{"formula": "amorphous InGaZnO4 of low density (5.24 g/cm³)", "case": "Ga atom (bonded to 5 O; 3.66 Å from the defect) at an O vacancy holding one H (charge +1; as H on metal; the missing O was bonded to 1 Ga and 2 Zn; nearest metals Ga at 1.6 Å, Zn at 2.0 Å, Zn at 2.1 Å, Zn at 3.4 Å and Ga at 3.6 Å)", "xc": "DFT (r2SCAN)", "remark": "such values missed their lab check; a learned potential made the glass; the sign means little, as η is near 1", "C_Q (e²qQ/h) of ⁷¹Ga [MHz]": -12.3, "η (EFG)": 0.92}